PET-MAD-S 1.6 (machine-learned potential) run on NbTi3Si2Ge2 (Pm) finished: K0 = 121 GPa